According to DFT (PBEsol), TlCuO2 in P63/mmc (under biaxial strain of +3% in the (0001) plane, other dimensions fixed) (remark: doubtful: the average over energy may be far from the value at the Fermi level itself, and can even change the other way) has a DOS within ~0.2 eV of E_F of 0.751 states/eV per atom.

According to vdW-DF-cx, In6Ga2N in Fm-3m (remark: doubtful) has a DOS within ~0.2 eV of E_F of 0.298 states/eV per atom.

At the DFT (r2SCAN) level, V2MoTe6 in C2/m (remark: doubtful) shows a DOS within ~0.2 eV of E_F of 0.348 states/eV per atom.

At the hybrid DFT (HSE06) level, In4NSb3 in R3m (4.5 GPa) shows a DOS within ~0.2 eV of E_F of 0.126 states/eV per atom.

At the r2SCAN+rVV10 level, HfTiMo2Si4 in Pmm2 shows a DOS within ~0.2 eV of E_F of 0.422 states/eV per atom.

According to HSE12, NbPt7 in Fm-3m has a DOS within ~0.2 eV of E_F of 0.628 states/eV per atom.

At the PBEsol+SOC level, FeIrAs in P-62m (constrained to the FeCoAs lattice) shows a DOS within ~0.2 eV of E_F of 0.330 states/eV per atom, a largest local spin magnetic moment μ_spin of 1.965 μ_B and a maximum absolute site-resolved orbital moment m_orb of 0.013 μ_B.

According to HISS, rock-salt NbC in Fm-3m (+3.38% shear strain between [110] and [001]) (remark: doubtful: the differences between the cells may be largely numerical noise or rounding) has a DOS within ~0.2 eV of E_F of 0.269 states/eV per atom and a mean Fermi velocity ⟨v_F⟩ of 10.85 10⁵ m/s.

At the DFT (r2SCAN) level, TiCo in Pm-3m shows a DOS within ~0.2 eV of E_F of 0.581 states/eV per atom, a mean Fermi velocity ⟨v_F⟩ of 4.304 10⁵ m/s, a spin polarisation near the Fermi level of 68.05 % and a largest local spin magnetic moment μ_spin of 1.411 μ_B.

According to DFT (r2SCAN), Zr4PbC2Se in P-6m2 has a DOS within ~0.2 eV of E_F of 0.333 states/eV per atom, a shear modulus (VRH average) of 89.42 GPa, a VRH Young's modulus of 220.5 GPa, a C11 of 255.6 GPa, a C12 of 78.32 GPa and a C13 of 79.44 GPa.

According to DFT (r2SCAN), hcp platinum in P63/mmc (remark: doubtful) has a DOS within ~0.2 eV of E_F of 1.660 states/eV per atom.

At the MS-PBEl level, UV2 in P6/mmm shows a DOS within ~0.2 eV of E_F of 2.442 states/eV per atom and a mean Fermi velocity ⟨v_F⟩ of 1.883 10⁵ m/s.